* CdSiS₃ in R3̄: PET-OMat-S+D3(BJ) (machine-learned potential) volume 18.7 Å³ per atom
* AlSiP in R3m: PET-OMAD-S (machine-learned potential) elastic constant C44 37.88 GPa, Poisson's ratio (Hill average) 0.276, Vickers hardness (empirical estimate) 6.673 GPa, longitudinal speed of sound in a polycrystal 7.824 km/s, transverse speed of sound in a polycrystal 4.352 km/s, elastic Debye temperature 528.0 K
* KBiTeSe in R3m: DFT (PBEsol) static dielectric constant 29.9
* Sn4Te4SeS in P2/m: r²SCAN+rVV10 (remark: doubtful) density of states within about 0.2 eV of the Fermi level 0.458 states/eV per atom
* Mo₄Al intermetallic in I4/m: rev-vdW-DF2 density of states within about 0.2 eV of the Fermi level 0.572 states/eV per atom
* SrAl4O7 in C2/c: r2SCAN meta-GGA lowest optical phonon at the zone centre (negative if imaginary) 100.0 cm⁻¹, mean electronic relative permittivity 2.658, long-wavelength refractive index (mean over directions) 1.630; vs measured: refractive index 1.64 (at 589 nm, greatest principal value)
* TaNb2Au6 in R-3m, at 4 GPa: OFR2 density of states within about 0.2 eV of the Fermi level 0.282 states/eV per atom
* tungsten molybdenum sulfide (W₂MoS₆) in Cm, -1.2% biaxial strain in the (001) plane: r²SCAN+D3(BJ) energy relative to the unstrained cell 2.582 meV/atom, mean in-plane stress, positive in tension -1.985 GPa
* BaGaGeF in P4/nmm: SG4 formation energy -1.69 eV per atom
* RuIrGa₂ intermetallic in P4/mmm: r2SCAN meta-GGA density of states within about 0.4 eV of the Fermi level 0.396 states/eV per atom, shear modulus (Hill average) 111.5 GPa, Young's modulus (Hill average) 289.8 GPa, highest zone-centre vibration of the computed cell 264.6 cm⁻¹, energy of mixing from IrGa and RuGa in the Pm-3m structure -65.47 meV/atom, Poisson's ratio (Hill average) 0.299
* scandium indium nitride (Sc₅InN₆) in Pmmm: TASK computed smallest direct gap 1.311 eV
* W₂TiSi₂C₅ in P3m1: PET-MAD-S 1.6 (machine-learned potential) bulk modulus 205 GPa
* Ca₂Co₄B₄ON in Cmmm, +1.2% uniaxial strain along [100]: PBEsol+DMFT computed band gap 0.00 eV
* NaIn₃Sb₂Te₂ in P4̄m2: DFT (PBEsol) (remark: without LO-TO splitting) highest zone-center phonon 185 cm⁻¹
* L12 HfPt₃: r²SCAN+D3(BJ)-ATM+SOC density of states within about 0.2 eV of the Fermi level 0.051 states/eV per atom
* Sc₃AuGa₂ intermetallic in P4/mmm: r2SCAN meta-GGA density 6.875 g/cm³, mean distance to the nearest neighbour 2.907 Å, lattice constant a 3.382 Å, lattice constant c 9.951 Å, mean distance from the Au site to its 8 nearest neighbours 2.918 Å
* TaZr₂SiC₄ in P3m1, at 4.5 GPa: HSE12s density of states within about 0.2 eV of the Fermi level 0.404 states/eV per atom
* niobium silicide (Nb₂Si) in P6₃/mmc: r2SCAN meta-GGA formation energy -0.38 eV per atom
* Ti₂Ni intermetallic in I4/mmm: r2SCAN meta-GGA computed band gap 0.00 eV
* HfCu₃Se₃S in R3m: DFT (PBEsol) volume 21.5 Å³ per atom
* calcium yttrium sulfide (Ca₂YS₃) in P3̄m1, -1.5% uniaxial strain along [0001]: HSE06 hybrid DFT lowest optical phonon at the zone centre (negative if imaginary) 122.7 cm⁻¹
* mercury zinc selenide (HgZnSe₂) in P3m1: PET-OMAD-S (machine-learned potential) volume 25.5 Å³ per atom
* Ti₃Co₂Cu intermetallic in P3̄m1: r²SCAN+rVV10 density of states within about 0.2 eV of the Fermi level 0.591 states/eV per atom, spin polarisation near the Fermi level 34.75 %, largest spin moment on one atom 1.470 μB
* CaMnBr₅Cl in P1: r2SCAN meta-GGA largest spin moment on one atom 3.180 μB